DFT results

Within PET-MAD-S 1.6 (machine-learned potential), rutile-type tantalum dioxide (-0.5% biaxial strain in the (001) plane) is found to have an elastic strain energy of 0.655 meV per atom and an average in-plane normal stress (+ tensile, − compressive) of -1.748 GPa.
ZrMoC2 (space group R-3m) (-2.4% uniaxial strain along [0001]) was studied in optB88-vdW, where its DOS near E_F (about ±0.2 eV) equals 0.351 states/eV per atom, its average electron speed at the Fermi level equals 4.754 10⁵ m/s, its elastic strain energy equals 9.001 meV per atom and its uniaxial stress (tension positive) equals -10.53 GPa.